First-principles data

Task: estimate the r²SCAN+rVV10 result for one H2 molecule in amorphous Y2O3 (at one cell's lowest site, centred 2.44 Å from the nearest atom of the undisturbed glass, closest contact H to O 2.27 Å) (remark: not checked against measurements; a learned potential made the glass; for the intact gas, which may also react with the glass).
Answer: energy of solution from the gas phase (negative if energetically favourable) -0.01 eV and vibrational zero-point contribution to the solution energy E_sol 0.13 eV

Task: estimate the ωB97M-V/SMD//B3LYP-D4 result for the second intermediate in the aqueous cleavage of the Si-Ge bond of Si(OH)2-Ge on an edge of a ten-atom cage cut from silicon and capped with H, as on a (100) face, with Si elsewhere (a cluster model of SiGe) by HF2⁻ (3 further explicit waters, etchant at 1 mol/L, associative path; at this point: with the bond broken and a new group on the center).
Answer: central Si atomic charge (IAO) 1.60 e, q_IAO(leaving Ge) -0.48 e and Wiberg bond index of the newly formed Si–F bond 0.62

Task: estimate the PBE0-D3(BJ)/SMD//B3LYP-D4 result for the wet-etch reaction in which aqueous OH⁻ breaks the Si-Si bond of silicon modeled as a Si(SiH₃)(OH)₂-SiH₃ cluster (no further explicit waters, etchant at 1 mol/L, associative path) (remark: this method missed its lab check; with so few waters the barrier may be far off).
Answer: overall free-energy barrier ΔG‡ (25 °C, largest climb from the reactants or any earlier minimum) 58.6 kJ/mol and log10 of the Eyring rate constant per bond (s⁻¹) at 25 °C and 1 M etchant 2.5

Task: estimate the HSE result for a substitutional Mo impurity at the Al site in wurtzite aluminium nitride (charge +2, spin 1/2, about Cs symmetry, nucleus: N with 1 Mo at 1.88 Å and 3 Al at 1.95 to 2.01 Å, 1.88 Å from the atom with the most spin).
Answer: ¹⁴N A-tensor eigenvalue of smallest magnitude 0.86 MHz, intermediate-magnitude principal value of the ¹⁴N hyperfine tensor -3.75 MHz, largest-magnitude principal component of the nitrogen-14 hyperfine interaction -4.75 MHz and part of the ¹⁴N hyperfine constant a_iso due to core-electron spin polarization 0.05 MHz

Q: What does HSE give for a pair made of a substitutional Y impurity at the Al site and a substitutional Y impurity at the Al site in α-aluminum(III) oxide (No. 167) (charge -1, spin 1/2, about C1 symmetry, nucleus: O with 2 Al at 1.79 to 1.94 Å and 2 Y at 2.08 to 2.18 Å, 2.08 Å from the atom with the most spin)?
A: The ¹⁷O A-tensor eigenvalue of smallest magnitude is 2.68 MHz, the principal component of A(¹⁷O) with the second-largest magnitude is 3.65 MHz, the ¹⁷O principal hyperfine coupling constant (largest in magnitude) is -7.90 MHz and the core-polarization contribution to the ¹⁷O isotropic hyperfine coupling constant is 1.29 MHz.

Task: estimate the LC-ωPBE-D3(BJ)/SMD//B3LYP-D4 result for OH⁻-induced splitting of SiF₃-NHCH₃ (SiCN model cluster) at its Si–N bond under aqueous conditions (3 further explicit waters, etchant at 1 mol/L, an alternative to the lowest path found, associative path) (remark: this method missed its lab check; ωB97M-V's Si-N barriers are far below those from measured etch rates).
Answer: overall free-energy barrier ΔG‡ (25 °C, largest climb from the reactants or any earlier minimum) 46.9 kJ/mol

Task: estimate the optB88-vdW//rev-vdW-DF2 result for the elementary step SiCl₂* → SiCl* + Cl* on CoSi(100) (Co/Si termination, O precoverage 10.2 nm⁻²) (1.17 nm² cell) (remark: the same calculation in rev-vdW-DF2 missed its lab check on clean surfaces' barriers; the surface itself rearranges; the layer rearranges into a lower form than its reference; an adsorbed state may be short-lived; the saddle has no imaginary mode on a rigid slab; counts from the reactant's rearranged layer; may include a further rebuilding of the surface; the top lies below the separated reactants or products).
Answer: reverse activation barrier from the separately adsorbed products 0.13 eV

Task: estimate the transition-state theory on rev-vdW-DF2//r²SCAN+rVV10 result for the reaction SiCl3* + H* → SiCl2* + HCl(g) (elimination from an adsorbed fragment; the group's Cl leaves with the other site's H) at two neighbouring atoms of a step's edge (Si-SiCl3 and Si-H) on otherwise H-covered Si(001)-2×1 with unrebonded SB steps (4.73 nm² cell) (remark: not checked against measurements; a lower path may exist).
Answer: log10 k (k in s⁻¹) at 400 °C -7.5, log10 k (k in s⁻¹) at 600 °C -2.5, log10 k (k in s⁻¹) at 800 °C 0.6 and log10 k (k in s⁻¹) at 1000 °C 2.8

Q: What does rev-vdW-DF2//r²SCAN+rVV10 give for the reaction In* + F* + NH3(g) → In(NH2)* + HF(g) at a top In atom (originally bonded to 3 O and 3 F) on fluorinated bixbyite In₂O₃(111) with 3.4 F/nm² (1.78 nm² cell) (remark: not checked against measurements)?
A: The ΔE_rxn for the ligand-uptake step is 0.49 eV.

Q: What does GGA-PBEsol give for Ti diffusion along the coincidence interface of Cu(111) with β-Si3N4(0001) (matched at 9:1 surface cells, rotated by 0°, Si3N4 strained by -0.3% and -0.3%) (remark: the same calculation in r2SCAN missed its lab check; an idealized interface)?
A: The Q along [-101] (formation + migration) is 1.56 eV and the Q along [1-21] (formation + migration) is 1.56 eV.

Q: What does harmonic transition-state theory on optB88-vdW//rev-vdW-DF2 give for the reaction AlH3(N(CH3)3)* → AlH2(N(CH3)3)* + H* on Mo(110) precovered with 3.6 N(CH3)2 per nm² (1.12 nm² cell) (remark: the same calculation in rev-vdW-DF2 missed its lab check on clean surfaces' barriers; the layer rearranges into a higher form than its reference, and a lower one may exist; it may split as it lands; may be too fast, as any rise to the separated fragments isn't counted)?
A: The log10 of the forward rate coefficient in s⁻¹ at 200 °C is 12.9, the log10 of the forward rate coefficient in s⁻¹ at 300 °C is 12.9 and the log10 of the forward rate coefficient in s⁻¹ at 400 °C is 13.0.

Task: estimate the BEEF-vdW on rescaled rev-vdW-DF2 geometries result for a single niobium atom in place of Si in the top plane of the Mo/Si-terminated tetragonal MoSi₂ (110) surface (remark: the same calculation in rev-vdW-DF2 missed its lab check on pure metals).
Answer: E_f(Nb_Si) with respect to solid Nb and Si 0.30 eV and segregation energy E_seg with respect to the same type of site at a depth of 4.5 Å (negative if this site is favoured) -2.01 eV

Task: estimate the r²SCAN+rVV10 result for an O vacancy near the SiO₂/Al₀.₂₅Ga₀.₇₅N interface, polar faces of Al₀.₂₅Ga₀.₇₅N (3.0 Å into the amorphous SiO2 from interface 1, the metal face, (0001), of Al0.25Ga0.75N against SiO2, total charge 0, reaction: Si-Si + H2O → Si-OH + H-Si) (remark: one path at one site in one model; may include a change elsewhere in the stack; not checked against measurements).
Answer: Ea,fwd 3.39 eV, reverse reaction barrier 2.77 eV and energy difference between final and initial states, E_f − Ei 0.62 eV

Q: What does HSE06 on r²SCAN geometries give for an O atom (bonded to 1 In, 2 Ga and 1 Zn at 1.84 to 2.24 Å) in amorphous indium gallium zinc oxide with an atomic ratio of In:Ga:Zn = 1:4:1 (defect-free, quenched sample 4) (remark: such values missed their lab check; a learned potential made the glass)?
A: The ¹⁷O C_Q is 3.18 MHz.

Q: What does r²SCAN+rVV10 give for a vacuum-separated HfO₂ (001) slab containing 6 cation planes and constructed from the antipolar orthorhombic structure (space group Pbca) (indexed on a 10.0 × 5.2 × 5.0 Å cell, bare, doped with 1 Al for Hf and 1 interstitial H per 52 Å² cell, dopants in the outermost cation layer) (remark: not checked against measurements; the k-mesh can miss a band edge)?
A: The ionization potential (IP) at the face nearest the dopants is 6.10 eV, the ionization potential on the side away from the dopants is 7.09 eV, the electron affinity Eea of the film face nearer the dopant atoms is 2.36 eV, the electron affinity (E_vac − EC), far face is 3.35 eV and the computed bandgap (counting any surface states) is 3.73 eV.

Q: What does ωB97X-D3(BJ) give for gaseous RuH(C6H6)Br?
A: The μ is 6.44 D.

Task: estimate the DD-RSH-CAM result for Br on S's site in Ge4Se3S (P-1) (an ordered alloy).
Answer: dNN(Br–Ge) at q = +1 2.65 Å and displacement of Br from the lattice site in charge state +1 0.05 Å

Task: estimate the r²SCAN ΔSCF on r²SCAN+rVV10 geometries result for an Al atom (bonded to 3 C, and to O of the surface) of intact adsorbed AlEt3 on dried amorphous SiO2, with strained, exposed Si and 1.4 free OH per nm² (coverage 0.69 per nm²) (remark: not checked against measurements; one small patch, and a learned potential made the glass; the surface is metastable, as it has a lower form; at best metastable, as a reacted form is lower).
Answer: Al 2p3/2 CLS (reference: Al coordinated to 3 C in a free Et3Al molecule) -1.26 eV, initial-state part of the Al 2p3/2 shift (relative to Al bonded to 3 C in gaseous AlEt3) -0.51 eV and final-state (screening) part of the Al 2p3/2 shift (relative to Al bonded to 3 C in gaseous AlEt3) -0.75 eV

Task: estimate the PBEsol on r²SCAN geometries result for Ir interstitial migration in zirconium boride (No. 191) (remark: not checked against measurements).
Answer: in-plane migration barrier, (001) plane 3.67 eV, upper bound on the barrier to 3D long-range migration, Em 4.06 eV, ΔE (true interstitial − most stable form, on a host atom's site) 3.33 eV and Em for the direct interstitial mechanism, solute never residing on a host site 0.48 eV

Q: What does r²SCAN+rVV10//rev-vdW-DF2 give for H adatom on Rh(211) already carrying 2.8 CH₂CHCH₂ species/nm² (1.07 nm² cell) (remark: the same calculation in rev-vdW-DF2 missed its lab check on clean surfaces; the slab's lower magnetic state isn't used)?
A: The formation energy E_f with respect to gaseous H₂ is -0.57 eV and the change in E_ads with respect to the pristine surface (positive = less strongly bound) is 0.11 eV.

Q: What does DD-r²SCAN give for a substitutional Mn impurity at the Ti site in rutile titanium(IV) oxide (net spin 3 μB at charge 0 and 4 μB at charge -1) (remark: depends on the cell's size)?
A: The transition level ε(0/−) measured from the VBM is 1.74 eV and the transition level ε(0/−) measured down from the CBM is 1.73 eV.

Q: What does CCSD(T) with measured sublimation enthalpies give for the reaction Ni(tmeda)Cl2(g) + 2/7 O2(g) → Ni(s) + 6/7 tmeda(g) + 2/7 HCN(g) + 4/7 CO(g) + 2 HCl(g) (tmeda: tetramethylethylenediamine)?
A: The ΔHr at 298 K is 1.23 eV.

Task: estimate the r²SCAN + one-dimensional multiphonon theory with HSE06 coupling result for a pair made of an interstitial O atom and a substitutional Hf impurity at the Si site in β-trisilicon tetranitride (net spin 1 μB at charge -1 and 0 μB at charge -2, in a metastable form at charge -1) (remark: one charge is never the lowest (negative U); from an extrapolated curve; other routes probably dominate; near or past the s-wave limit, so it only shows fast capture; such values missed their lab check badly, and real capture can be far faster).
Answer: direct multiphonon hole capture cross-section at 300 K, charge state -2 8.7e-14 cm²

Q: What does LAK on r²SCAN geometries give for an O atom (bonded to 3 In; 2.75 Å from the defect) at an O vacancy holding two H (charge 0; as two H on metals; the missing O was bonded to 2 In and 1 Ga; nearest metals Ga at 1.9 Å, In at 2.0 Å, In at 2.1 Å, In at 3.4 Å and In at 3.8 Å) in amorphous indium-gallium oxide (2:1 In:Ga) (remark: such values missed their lab check; a learned potential made the glass; the structure isn't a minimum in HSE06; includes a lasting rearrangement of the glass)?
A: The ¹⁷O C_Q is 3.32 MHz.